Calculated properties

With PBEsol, we obtain for TaGaB$_{4}$ in Pmmm a DOS(E$_{F}$) of 0.217 states/eV per atom.
Calculations on TiTa in Cmmm (under uniaxial strain of -2.4% in the [100] direction, other dimensions fixed) with r2SCAN yield a DOS(E$_{F}$) of 1.607 states/eV per atom, a Fermi-surface average of v$_{F}$ of 3.833 10⁵ m/s, a strain energy of 6.355 meV per atom and a uniaxial stress σ (positive in tension) of -4.977 GPa.